According to r2SCAN, tetragonal Ni$_{15}$PtZn$_{4}$ (P4/mmm, #123) has a mean Bader basin volume (Ni) of 11.0 Å³, a mean Bader basin volume (Pt) of 16.2 Å³ and a mean Bader basin volume (Zn) of 10.5 Å³.
According to r2SCAN, monoclinic YNp$_{5}$P$_{6}$ (C2/m, #12) has a mean Bader basin volume (Y) of 15.4 Å³, a mean Bader basin volume (Np) of 21.3 Å³ and a mean Bader basin volume (P) of 27.4 Å³.
At the r2SCAN level, hexagonal Pr$_{3}$Ni$_{13}$B$_{2}$ (P6/mmm, #191) shows a mean Bader basin volume (Pr) of 18.0 Å³, a mean Bader basin volume (Ni) of 12.8 Å³ and a mean Bader basin volume (B) of 7.9 Å³.
At the r2SCAN level, BaYZn3GaO7 (P63mc) shows a mean Bader basin volume (Ba) of 25.3 Å³, a mean Bader basin volume (Y) of 12.4 Å³, a mean Bader basin volume (Zn) of 10.6 Å³, a mean Bader basin volume (Ga) of 8.7 Å³ and a mean Bader basin volume (O) of 14.4 Å³.
According to r2SCAN+rVV10, LuCa$_3$Sb$_3$ (Cc) has a mean Bader basin volume (Ca) of 15.0 Å³, a mean Bader basin volume (Lu) of 17.6 Å³ and a mean Bader basin volume (Sb) of 46.3 Å³.
According to r2SCAN+rVV10, orthorhombic Cs$_{8}$Bi$_{2}$S (Immm, #71) has a mean Bader basin volume (Cs) of 41.8 Å³, a mean Bader basin volume (Bi) of 70.1 Å³ and a mean Bader basin volume (S) of 46.4 Å³.
At the r2SCAN level, LiScMgPt (F-43m) shows a mean Bader basin volume (Li) of 3.6 Å³, a mean Bader basin volume (Sc) of 12.4 Å³, a mean Bader basin volume (Mg) of 6.8 Å³ and a mean Bader basin volume (Pt) of 45.4 Å³.
According to r2SCAN+U+rVV10, monoclinic Cs$_{2}$LiMnCl$_{6}$ (C2/m, #12) has a mean Bader basin volume (Cs) of 36.1 Å³, a mean Bader basin volume (Li) of 3.4 Å³, a mean Bader basin volume (Mn) of 9.4 Å³ and a mean Bader basin volume (Cl) of 30.0 Å³.
According to r2SCAN, rubidium-intercalated graphite (RbC$_{8}$) has a mean Bader basin volume (Rb) of 35.2 Å³ and a mean Bader basin volume (C) of 10.6 Å³.
According to r2SCAN+rVV10, Lu(OH)2Cl (Pnma) has a mean Bader basin volume (Lu) of 11.9 Å³, a mean Bader basin volume (O) of 12.8 Å³, a mean Bader basin volume (H) of 2.1 Å³ and a mean Bader basin volume (Cl) of 25.7 Å³.
At the r2SCAN+rVV10 level, tetragonal NaTl$_{2}$PS$_{4}$ (I-42m, #121) shows a mean Bader basin volume (Na) of 10.0 Å³, a mean Bader basin volume (Tl) of 28.4 Å³, a mean Bader basin volume (P) of 10.7 Å³ and a mean Bader basin volume (S) of 30.1 Å³.
At the r2SCAN level, tetragonal BaMgIrSi (P4/nmm, #129) shows a mean Bader basin volume (Ba) of 31.6 Å³, a mean Bader basin volume (Mg) of 36.3 Å³, a mean Bader basin volume (Ir) of 22.9 Å³ and a mean Bader basin volume (Si) of 19.0 Å³.
According to r2SCAN, orthorhombic Sr$_{2}$SnGe$_{2}$ (Cmmm, #65) has a mean Bader basin volume (Sr) of 20.6 Å³, a mean Bader basin volume (Sn) of 42.3 Å³ and a mean Bader basin volume (Ge) of 28.8 Å³.
At the r2SCAN level, trigonal ScRh$_{3}$Sn$_{2}$ (P-3m1, #164) shows a mean Bader basin volume (Sc) of 10.2 Å³, a mean Bader basin volume (Rh) of 18.8 Å³ and a mean Bader basin volume (Sn) of 16.9 Å³.
At the r2SCAN+U level, triclinic AcCuIrO$_{5}$ (P-1, #2) shows a mean Bader basin volume (Cu) of 10.0 Å³, a mean Bader basin volume (Ac) of 20.7 Å³, a mean Bader basin volume (Ir) of 11.3 Å³ and a mean Bader basin volume (O) of 11.8 Å³.
According to r2SCAN, orthorhombic FeNi$_{2}$ (Pnma, #62) has a mean Bader basin volume (Fe) of 10.4 Å³ and a mean Bader basin volume (Ni) of 11.3 Å³.
According to r2SCAN, CaAu2(SO4)4 (C2/m) has a mean Bader basin volume (Ca) of 12.4 Å³, a mean Bader basin volume (Au) of 19.3 Å³, a mean Bader basin volume (S) of 3.6 Å³ and a mean Bader basin volume (O) of 15.0 Å³.
At the r2SCAN level, orthorhombic LaCoZn$_{2}$ (Cmcm, #63) shows a mean Bader basin volume (La) of 22.4 Å³, a mean Bader basin volume (Co) of 15.8 Å³ and a mean Bader basin volume (Zn) of 18.0 Å³.
At the r2SCAN+rVV10 level, monoclinic Rb$_{2}$Na$_{3}$InI$_{6}$ (C2/m, #12) shows a mean Bader basin volume (Rb) of 29.3 Å³, a mean Bader basin volume (Na) of 10.6 Å³, a mean Bader basin volume (In) of 34.0 Å³ and a mean Bader basin volume (I) of 57.2 Å³.
According to r2SCAN, trigonal NaCaAlF$_{6}$ (P321, #150) has a mean Bader basin volume (Na) of 7.8 Å³, a mean Bader basin volume (Ca) of 12.2 Å³, a mean Bader basin volume (Al) of 3.0 Å³ and a mean Bader basin volume (F) of 15.4 Å³.
At the r2SCAN level, orthorhombic V$_{3}$Rh$_{3}$Pd$_{2}$ (Pmmm, #47) shows a mean Bader basin volume (V) of 10.1 Å³, a mean Bader basin volume (Rh) of 16.1 Å³ and a mean Bader basin volume (Pd) of 16.2 Å³.
According to r2SCAN, Pt5Cu2Au (Pbam) has a mean Bader basin volume (Pt) of 16.2 Å³, a mean Bader basin volume (Cu) of 10.1 Å³ and a mean Bader basin volume (Au) of 16.3 Å³.
According to r2SCAN+rVV10, triclinic C$_{9}$H$_{12}$ClN (P-1, #2) has a mean Bader basin volume (C) of 10.9 Å³, a mean Bader basin volume (H) of 6.1 Å³, a mean Bader basin volume (N) of 10.8 Å³ and a mean Bader basin volume (Cl) of 33.6 Å³.
At the r2SCAN level, tetragonal SrY$_{2}$PtO$_{5}$ (P4/mbm, #127) shows a mean Bader basin volume (Sr) of 17.1 Å³, a mean Bader basin volume (Y) of 11.8 Å³, a mean Bader basin volume (Pt) of 18.5 Å³ and a mean Bader basin volume (O) of 12.6 Å³.
At the r2SCAN+rVV10 level, InSrBr2Cl (P21/m) shows a mean Bader basin volume (Sr) of 19.0 Å³, a mean Bader basin volume (In) of 32.9 Å³, a mean Bader basin volume (Br) of 38.7 Å³ and a mean Bader basin volume (Cl) of 32.5 Å³.
According to r2SCAN+rVV10, triclinic C$_{15}$H$_{10}$N$_{4}$O$_{2}$ (P-1, #2) has a mean Bader basin volume (C) of 9.7 Å³, a mean Bader basin volume (H) of 6.0 Å³, a mean Bader basin volume (O) of 14.7 Å³ and a mean Bader basin volume (N) of 13.0 Å³.
At the r2SCAN level, monoclinic Y$_{2}$W$_{4}$Zn$_{3}$C$_{3}$ (C2/c, #15) shows a mean Bader basin volume (Y) of 14.3 Å³, a mean Bader basin volume (W) of 15.7 Å³, a mean Bader basin volume (Zn) of 17.3 Å³ and a mean Bader basin volume (C) of 10.7 Å³.
At the r2SCAN level, orthorhombic Y$_{3}$Mg$_{2}$Ir$_{3}$Zn (Amm2, #38) shows a mean Bader basin volume (Y) of 15.4 Å³, a mean Bader basin volume (Mg) of 6.4 Å³, a mean Bader basin volume (Ir) of 34.6 Å³ and a mean Bader basin volume (Zn) of 16.1 Å³.
According to r2SCAN, cubic Y$_{6}$Mg$_{23}$ (Fm-3m, #225) has a mean Bader basin volume (Y) of 24.7 Å³ and a mean Bader basin volume (Mg) of 21.8 Å³.
According to r2SCAN+rVV10, rhombohedral Na$_{4}$Y$_{3}$PuSe$_{8}$ (R-3m, #166) has a mean Bader basin volume (Na) of 9.5 Å³, a mean Bader basin volume (Y) of 15.1 Å³, a mean Bader basin volume (Pu) of 21.1 Å³ and a mean Bader basin volume (Se) of 37.8 Å³.
At the r2SCAN+U level, trigonal BiNiV$_{2}$O$_{8}$ (P-3m1, #164) shows a mean Bader basin volume (Bi) of 15.8 Å³, a mean Bader basin volume (Ni) of 8.8 Å³, a mean Bader basin volume (V) of 7.8 Å³ and a mean Bader basin volume (O) of 15.4 Å³.
According to r2SCAN+rVV10, orthorhombic RbCeNiS$_{3}$ (Cmcm, #63) has a mean Bader basin volume (Rb) of 27.0 Å³, a mean Bader basin volume (Ce) of 18.4 Å³, a mean Bader basin volume (Ni) of 13.2 Å³ and a mean Bader basin volume (S) of 29.9 Å³.